DFT results

Calculations on Nb3MoIr4 (space group Pmmm) with r²SCAN yield an unscreened Drude plasma energy of 6.52 eV, a lowest bare plasma energy over all polarisations of 5.96 eV, a lowest plasmon excitation energy of 13.39 eV, a solar energy absorption of an opaque layer of 37 %, a visible light transmission (VLT) through a 10 nm film of 14 % and a width of the hyperbolic region of 0.00 eV.